Th3Be2Ge2C (space group R-3m) by DFT (r2SCAN) → D_calc 9.27 g/cm3, crystal binding energy relative to isolated atoms 5.74 eV/atom, density of states at the Fermi energy 0.17 per eV per atom
Gd2AuO3F (space group P3m1) by DFT (r2SCAN) → computed E_g^dir 3.41 eV
Sn5Sb2Te8 (space group R-3m) by hybrid DFT (HSE06) → computed band gap E_g 0.29 eV
titanium(II) fluoride (space group Fm-3m) by DFT (PBEsol) → high-frequency relative permittivity 4.11, min ω_opt(Γ) 311 1/cm, highest Γ-point phonon frequency including LO–TO splitting 425 1/cm
TlInCl2 (space group Pnma) by DFT (r2SCAN) → ε_elec from r2SCAN 5.42
MnThI6 (space group R-3) by r²SCAN+rVV10 → formation energy from the elements -1.12 eV/atom
V4W3Os5 (space group P4/mmm) by DFT (r2SCAN) → D_calc 16.66 g/cm3, crystal binding energy relative to isolated atoms 7.08 eV/atom, density of states at the Fermi energy 0.63 per eV per atom
strontium disilicide (space group P-3m1) by DFT (r2SCAN) → D_calc 3.39 g/cm3, crystal binding energy relative to isolated atoms 4.13 eV/atom, density of states at the Fermi energy 0.18 per eV per atom [measured: SrSi2 (cubic, P4332): density 3.35 g/cm³]
brownmillerite-type Sr2MnAlO5 by DFT (r2SCAN) → cell volume per atom 13.0 A^3/atom
Bi2Mn2O7 (space group Fd-3m) by r²SCAN+U → D_calc 8.13 g/cm3, decomposition energy (negative if stable) 60 meV/atom
Sb3AsTe3 (space group R3m) by r²SCAN+rVV10 → formation energy from the elements -0.03 eV/atom
Rb2TaNF4 (space group P4mm) by r²SCAN+rVV10 → formation energy from the elements -2.79 eV/atom